[SevenNet-l3i5+D3(BJ) (machine-learned potential)] InGa3Al4N8 (P1): energy of mixing from GaAlN2 and InAlN2 in the Cm structure = 13.55 meV/atom